1. Au$_3$Cu in Pmmn, (001) biaxial strain, ε = +0.8%: EAM (force field) energy relative to the unstrained structure 0.777 meV atom⁻¹, mean biaxial stress (tension positive) 1.044 GPa
2. NbRu$_2$Ta$_3$W$_2$ in Pmm2: MS-B86bl near-Fermi-level density of states (DOS, window half-width ≈ 0.2 eV) 0.416 states/eV per atom
3. Na2BeGeP2 in P3m1: DFT-LDA bulk modulus B$_0$ 51 GPa
4. SnPt2S3Se3 in P3m1, -2.4% biaxial strain in the (0001) plane: GW (G0W0@PBEsol) calculated band gap E$_g$ 1.05 eV
5. LaAg2O4 in I41/a: SG4 atomic volume 13.5 Å3/atom
6. GeSe2 in P41212, +4.5% shear strain between [100] and [001]: TASK calculated minimum direct band gap 2.367 eV [measured: unstrained GeSe2 (P21/c): band gap 2.5 eV (crystalline)]
7. HfMo$_2$O$_{10}$Ti in P-1, uniaxial strain ∥ [001]: +1.6%: DFT (PBEsol) atomic volume 15.9 Å3/atom
8. Ge$_4$HfPt$_6$ in P-6m2: DFT (PBEsol) bulk modulus B$_0$ 177 GPa
9. CrRhTa$_2$V$_2$ in Pm: PET-OMat-S (machine-learned potential) atomic volume 14.8 Å3/atom
10. TiMoTaC3 in C2/m: DFT (PBEsol) reflectance (589 nm) 40.70 %, n(589 nm) 2.768, imaginary refractive index (589 nm) 2.115, n(193 nm) 1.928, imaginary refractive index (193 nm) 2.440
11. O$_3$SnZn in I4/mcm: rigid-ion Morse (force field) lowest q = 0 optical phonon frequency ν$_{opt}$ (minus sign if imaginary) -260.2 cm-1
12. Ag$_4$B$_2$GaInS$_8$ in C2: AM05 effective mass of electrons 0.19 m_0
13. BaPb3 in R-3m, +0.8% biaxial strain in the (0001) plane: optB88-vdW near-Fermi-level density of states (DOS, window half-width ≈ 0.4 eV) 0.533 states/eV per atom, energy relative to the unstrained structure 0.777 meV atom⁻¹, mean biaxial stress (tension positive) 0.407 GPa
14. Co2NiAl5 in R-3m, at 1.5 GPa: PBEsol+DMFT largest persistent d-electron local moment in the paramagnet 0.627 μB, maximum instantaneous local moment of a d shell 1.518 μB, ratio of the quasiparticle effective mass to the band mass 1.998
15. Ba$_2$HfO$_4$ in I4/mmm, (110) biaxial strain, ε = -1%: HSE06@PBE calculated band gap E$_g$ 4.98 eV
16. PbNb6S16 in Amm2, at 4 GPa: r2SCAN+SOC near-Fermi-level density of states (DOS, window half-width ≈ 0.4 eV) 0.247 states/eV per atom
17. Co3Ga in Cmcm, spins ferromagnetic: HSE06 hybrid DFT (remark: doubtful: the cell isn't fully relaxed) net magnetic moment μ 1.42 μ_B/atom
18. Ag2Al2STe3 in Pc, P1 order with 42% unlike pairs: PET-OMat-S (machine-learned potential) E$_f$ -0.44 eV per atom
19. BaCu$_3$InS$_4$ in Ama2: r2SCAN meta-GGA E$_f$ -0.91 eV per atom
20. Hf3Te2Se in C2/m: r2SCAN+D3(BJ) near-Fermi-level density of states (DOS, window half-width ≈ 0.4 eV) 0.562 states/eV per atom
21. Mo$_2$Te$_6$V in C2/m: rev-vdW-DF2 near-Fermi-level density of states (DOS, window half-width ≈ 0.2 eV) 0.609 states/eV per atom, spin polarization ratio near the Fermi energy 25.65 %, largest atomic spin magnetic moment 1.443 μB
22. Hf$_3$P$_4$Ta in P3m1: DFT-LDA near-Fermi-level density of states (DOS, window half-width ≈ 0.2 eV) 0.321 states/eV per atom
23. Ir5Ag in P4/mmm: optPBE-vdW single-crystal elastic constant C33 340.6 GPa, single-crystal elastic constant C44 118.9 GPa, Poisson's ratio from the Hill-averaged bulk and shear moduli 0.282, aggregate compressional wave velocity V$_P$ 4.664 km s⁻¹, shear sound speed (polycrystalline) 2.569 km s⁻¹, θ$_D$^el 343.7 K
24. HfNi$_2$Y in P4/mmm, in the unit cell of YHfIr$_2$: r2SCAN meta-GGA calculated band gap E$_g$ 0.00 eV